1. Cd2SnZn2Te5 (space group Cm), Cm order with 53% unlike pairs: r2SCAN volume 33.7 Å^3/atom
2. monoclinic lithium ruthenate (space group C2/m), C2 order with 50% unlike pairs: LDA mean density of states in a window of roughly ±0.4 eV centred on EF 0.492 states/eV per atom
3. Fe8S4TeSe3 (space group I4mm), +3.6% uniaxial strain along [100], other dimensions held: r2SCAN+D3(BJ) mean density of states in a window of roughly ±0.4 eV centred on EF 0.628 states/eV per atom, strain-induced change in total energy 9.410 meV/atom, uniaxial tensile stress (negative in compression) 5.020 GPa
4. hexagonal vanadium ditelluride (space group P63mc), at 1 GPa: rev-vdW-DF2 (remark: doubtful) largest atomic spin magnetic moment 0.733 μB, magnetocrystalline anisotropy per atom (positive favours an easy axis over an easy plane) -0.148 meV/atom, volumetric magnetocrystalline anisotropy Kmc (positive for easy axis, negative for easy plane) -0.971 MJ/m³